Computed values

According to DFT-r2SCAN, CdGeO3 (001) (C2/c, No. 15) (5.3-Å-thick slab) has a surface energy of 0.87 J/m^2.
According to HSEsol, FeCuSbAsO6 (R3, No. 146) (remark: doubtful: the cells may be in different spin or electronic states, so their differences needn't come from the stated change) has a maximum atom-resolved spin moment of 3.522 Bohr magnetons.
According to MS0, SrTiO3 (10-11) (R-3, No. 148) (17.8-Å-thick slab) (remark: doubtful: it includes the strain energy of another functional's geometry) has a surface energy of 0.75 J/m^2.
At the DFT (LDA) level, a neutral Bi-on-Pd antisite defect (11-fold site) in Pd5BiAs (P4/mmm, No. 123) (28-atom supercell, referenced to the pure elements) shows a defect formation energy of 2.13 eV.
At the PET-OMat-S (machine-learned potential) level, CoCu (11-20) (R-3m, No. 166) (7.4-Å-thick slab) shows a surface energy of 2.08 J/m^2.
At the rev-vdW-DF2 level, a neutral Cu vacancy defect in TlCuSe (P4/nmm, No. 129) (24-atom supercell, referenced to the pure elements) shows a defect formation energy of 0.01 eV.
According to r²SCAN+D3(BJ), a sheet of VSn2S4Se2 (C2/m, No. 12) (1-layer-thick film) has an energy of cleavage of 0.31 J/m^2.
According to MACE-MPA-0 (machine-learned potential), Pb substituting for Al (12-fold site) in Ti2Co3Al3 (P4mm, No. 99) (1 out of 12) has a substitution energy E_sub of 2.03 eV.
According to DFT-HSE06, N substituting for O in Cs4RhO4 (I4/m, No. 87) (1 out of 16) (remark: not the ground state) has a computed max. energy gap near EF of 1.846 eV, a computed electronic gap between occupied and empty levels of 1.846 eV, a total magnetic moment per cell of 9 Bohr magnetons and a maximum atom-resolved spin moment of 1.548 Bohr magnetons.
According to DFT-r2SCAN, the (11-20) surface of PdNi5 (P-3m1) (7.6 Å film) has a DOS within ~0.2 eV of EF of 1.026 states/eV per atom, a degree of spin polarisation around EF of -70.05 % and a maximum atom-resolved spin moment of 0.967 Bohr magnetons.
According to rVV10, Zn substituting for In (4-fold site) in In2Te3 (P1, No. 1) (1 out of 14) (remark: doubtful) has a substitution energy E_sub of 0.22 eV.
At the HISS level, Sc2NbZn (P4/mmm, No. 123) (remark: doubtful: the average over energy may be far from the value at the Fermi level itself, and can even change the other way) shows a DOS within ~0.4 eV of EF of 0.567 states/eV per atom.
At the vdW-DF-cx level, Sc2HfIr3 (110) (P4/mmm, No. 123) (4.4-Å-thick slab) (remark: doubtful: it includes the strain energy of another functional's geometry) shows a surface energy of 2.22 J/m^2.
At the DFT-r2SCAN level, BaSrLaFeO6 (F-43m, No. 216) (remark: not the ground state) shows a cell volume per atom of 14.5 Å³ per atom.
At the r²SCAN-L level, a neutral K vacancy in KAuI4 (P21/c) (24-atom cell) shows a computed max. energy gap near EF of 0.519 eV and a computed electronic gap between occupied and empty levels of 0.000 eV.
At the DFT-HSE06 level, CaBi2SnO6 (R3) shows a computed max. energy gap near EF of 4.263 eV and a computed electronic gap between occupied and empty levels of 4.263 eV.